DFT results

orthorhombic Nb₂Pd₃Se₈ (#55) by GLLB-SC → theoretical ΔEg (smallest vertical gap minus band gap, GLLB-SC) 0.08 eV
chalcopyrite CuInS₂ by GLLB-SC → theoretical ΔEg (smallest vertical gap minus band gap, GLLB-SC) 0.00 eV
tetragonal AgZnGaS₃ (#122) by GLLB-SC → theoretical ΔEg (smallest vertical gap minus band gap, GLLB-SC) 0.00 eV
tetragonal Rb₃Nb(O₂)₄ (#121) by GLLB-SC → theoretical ΔEg (smallest vertical gap minus band gap, GLLB-SC) 0.12 eV